{"formula": "luzonite Ga0.75Al0.25As", "sg": "P-43m, #215", "case": "H atom occupying an As lattice site (H_As), an ordered alloy", "xc": "r²SCAN", "distance from the H atom to its nearest neighbour, Al (charge +2) [Å]": 1.62, "displacement of the H atom from the lattice site (charge +2) [Å]": 0.69, "distance from the H atom to its nearest neighbour, Ga (charge 0) [Å]": 1.84, "displacement of the H atom from the lattice site (charge 0) [Å]": 1.27, "distance from the H atom to its nearest neighbour, Ga (charge -2) [Å]": 1.58, "displacement of the H atom from the lattice site (charge -2) [Å]": 1.16}